Simulation summary

Within DFT (PBEsol), the (100) face of HfTiO4 (hafnium titanate) (space group #113) (9.5 Å thick) is found to have an IP of 7.59 eV. The (100) surface of In2AlN3 (space group Cmc21) (10.2 Å film) was studied in DFT (PBEsol), where its IP equals 5.28 eV. Within r²SCAN+rVV10, the (010) face of YScInN3 (space group #44) (4.7 Å thick) is found to have an IP of 3.95 eV. Within DFT (PBE), the (100) face of In2GaSb3 (space group #119) (4.6 Å thick) is found to have an IP of 4.78 eV. Within WC, the (100) face of Ga3PAsSb (space group #44) (8.2 Å thick) is found to have an IP of 4.69 eV. Within DFT (PBE), the (11-20) face of HfC (hafnium(IV) carbide) (space group #186) (9.4 Å thick) is found to have an IP of 2.80 eV. Within HSE06@PBE, the (11-20) surface of LiAlS2 (space group R3m) (3.8 Å film) is found to have an IP of 7.17 eV. Within r²SCAN+rVV10, a sheet of BiSbSeTe2 (space group P21/m) (1 layer) is found to have an IP of 5.32 eV.